(11-20) 180° domain wall in wurtzite InN, armchair inversion domain boundary, -4% biaxial strain perpendicular to the c axis
functional: r²SCAN+rVV10
remark: not checked against measurements; one structure has almost no gap; small changes of the gap are unreliable
calculated electronic band gap (of a single domain, on the supercell's k-mesh): 0.0 eV
calculated electronic band gap (with the walls, on the supercell's k-mesh): 0.0 eV
valence-band edge shift with respect to the single domain: 0.00 eV
conduction band minimum relative to that of a single domain: 0.02 eV

AlN, layered hexagonal, buckling suppressed by constraint, La dopant on 25% of cation sites, unstressed, disorder represented by a single Al36La12N48 quasirandom cell
functional: DFT-PBEsol
remark: the same calculation in HSE06 missed its lab check
calculated electronic band gap (counting any defect levels): 1.7 eV

rock salt ZnO with Na on 16.7% of the cation sites and Al on 16.7% of the cation sites, stress-free, one quasi-random Zn32Na8Al8O48 cell
functional: DFT-PBEsol
remark: the same calculation in HSE06 missed its lab check
calculated electronic band gap (counting any defect levels): 1.5 eV

P42/nmc tetragonal Hf0.5Zr0.5O2, Al on 12.5% of cation sites, compensating O vacancies on 3.12% of O sites, film constrained in plane to the (001) net of the polar phase, biaxially strained by 0%, own lowest-energy orientation, alloy modeled by one Hf14Zr14Al4O62 SQS
functional: r²SCAN+rVV10
remark: not checked against measurements; the tetragonal cell is distorted, and is tetragonal only on average
calculated electronic band gap (counting any defect levels): 4.3 eV

wurtzite-structure GaN containing 8.33 at.% zinc and 4.17 at.% tantalum relative to total cations, unstressed, disorder represented by a single Ga42Zn4Ta2N48 quasirandom cell
functional: DFT-HSE06
remark: this method missed its lab check
calculated electronic band gap (counting any defect levels): 3.0 eV

TiO2:La (rutile, 2 La_Ti + 1 V_O in 16 f.u.), most stable arrangement identified, P1 cell fully relaxed at 0 GPa
functional: HSE06 on r²SCAN+rVV10 geometries
remark: not checked against measurements; the rutile cell is partly reconstructed; the rutile cell can't hold a distortion that may lower it
calculated electronic band gap: 3.8 eV

TiO2 in the rutile structure with Sn occupying 1 of the Ti sites in 8 formula units, (110)-oriented film under 0% biaxial strain, space group C2/m
functional: DFT-PBEsol
remark: not checked against measurements
calculated electronic band gap: 1.9 eV

Ge-doped antipolar orthorhombic Pbca Hf0.5Zr0.5O2 with 6.25% of the cation sites occupied by Ge, film constrained in plane to the (001) net of the polar phase, biaxially strained by +3%, own lowest-energy orientation, alloy modeled by one Hf15Zr15Ge2O64 SQS
functional: DFT-r2SCAN
remark: not checked against measurements
calculated electronic band gap (counting any defect levels): 3.7 eV

P21/c ZrO2 with 3.12% of the cations replaced by Sr and 3.12% by W, unstressed, disorder represented by a single Zr30SrWO64 quasirandom cell
functional: DFT-r2SCAN
remark: not checked against measurements
calculated electronic band gap (counting any defect levels): 2.8 eV

wurtzite-structure GaN containing 4.17 at.% zinc and 4.17 at.% silicon relative to total cations, unstressed, disorder represented by a single Ga44Zn2Si2N48 quasirandom cell
functional: HSE06 on r²SCAN+rVV10 geometries
remark: this method missed its lab check
calculated electronic band gap (counting any defect levels): 3.1 eV

bilayer van der Waals heterostructure of HfSe2 on GaSe with parallel AbbA BcA stacking, site letters run upward, cations lowercase and anions uppercase, layers constrained to equal in-plane lattice constants
functional: r²SCAN+rVV10
remark: not checked against measurements
calculated electronic band gap: 0.9 eV

Hf0.5Zr0.5O2 in the polar orthorhombic phase (space group Pca2_1, No. 29) with uncompensated V_O on 3.12% of O sites, unstressed, disorder represented by a single Hf16Zr16O62 quasirandom cell
functional: DFT-HSE06
remark: not checked against measurements
calculated electronic band gap (counting any defect levels): 2.3 eV

ZnO, layered hexagonal, buckling suppressed by constraint, Mg dopant on 58.3% of cation sites, unstressed, disorder represented by a single Mg28Zn20O48 quasirandom cell
functional: HSE06 on r²SCAN+rVV10 geometries
remark: this method missed its lab check
calculated electronic band gap (counting any defect levels): 3.6 eV

P42/nmc tetragonal ZrO2 containing 6.25% lanthanum and 6.25% tantalum on the metal sites, film constrained in plane to the (001) net of the polar phase, biaxially strained by -2%, own lowest-energy orientation, alloy modeled by one Zr28La2Ta2O64 SQS
functional: DFT-PBEsol
remark: not checked against measurements
calculated electronic band gap (counting any defect levels): 3.8 eV

Ca/O co-doped AlN (8.33% Ca on metal sites, 8.33% O on anion sites) constrained to the flat-layered hexagonal geometry, unstressed, disorder represented by a single Al44Ca4N44O4 quasirandom cell
functional: HSE06 on r²SCAN+rVV10 geometries
remark: this method missed its lab check
calculated electronic band gap (counting any defect levels): 4.2 eV

rutile TiO2, (100) film strained 25% of the way to the lattice of MoO2, space group Pnnm
functional: r²SCAN+rVV10
remark: not checked against measurements
calculated electronic band gap: 2.2 eV

wurtzite Al0.67Sc0.33N with Ge on 12.5% of the cation sites and compensating vacancies on 4.17% of the cation sites, stress-free, one quasi-random Al24Sc16Ge6N48 cell
functional: DFT-HSE06
remark: this method missed its lab check
calculated electronic band gap (counting any defect levels): 3.5 eV

TiO2:Al (rutile, 2 Al_Ti + 1 V_O in 16 f.u.), lowest arrangement found, (101) film strained 50% of the way to the lattice of IrO2, space group Cm
functional: DD-PBE0 on r²SCAN+rVV10 geometries
remark: not checked against measurements; the rutile cell can't hold a distortion that may lower it; functionals give different space groups; for one orientation of the dopants
calculated electronic band gap: 3.3 eV

rutile TiO2 supercell (16 formula units) containing 1 interstitial Li plus 1 Al substituting for Ti, energetically most favorable arrangement found, stress-free monoclinic cell (Cm)
functional: DFT-PBEsol
remark: not checked against measurements; the rutile cell can't hold a distortion that may lower it
calculated electronic band gap: 2.0 eV

polar orthorhombic (Pca21) HfO2 with N on 3.12% of the anion sites and compensating vacancies on 1.56% of the O sites, stress-free, Hf32O61N2 cell
functional: HSE06 on r²SCAN+rVV10 geometries
remark: not checked against measurements
calculated electronic band gap (counting any defect levels): 4.8 eV

antipolar orthorhombic HfO2 (space group Pbca) in which zirconium substitutes for 75% of the cations by filling consecutive cation layers one at a time (layers normal to b of the polar phase), variable-cell relaxation to zero stress, Zr24Hf8O64 supercell
functional: DFT (LDA)
calculated electronic band gap (counting any defect levels): 3.9 eV

wurtzite BeO with 41.7% Zn on the cation sublattice, unstressed, disorder represented by a single Be28Zn20O48 quasirandom cell
functional: DFT-PBEsol
remark: the same calculation in HSE06 missed its lab check
calculated electronic band gap (counting any defect levels): 2.9 eV

Gd-doped m-HfO2 (P21/c), 6.25 cat% Gd, with 1.56% compensating O vacancies, film constrained in plane to the (111) net of the polar phase, biaxially strained by 0%, own lowest-energy orientation, alloy modeled by one Hf30Gd2O63 SQS
functional: HSE06 on r²SCAN+rVV10 geometries
remark: not checked against measurements; the monoclinic phase is strongly distorted; 4f levels left out
calculated electronic band gap (counting any defect levels): 5.6 eV

polar orthorhombic (Pca21) Hf0.25Zr0.75O2 with Ce on 6.25% of the cation sites, stress-free, one quasi-random Zr23Hf7Ce2O64 cell, uniform polarization reversal through the tetragonal structure
functional: HSE06 on r²SCAN+rVV10 geometries
calculated electronic band gap (at the transition state): 4.2 eV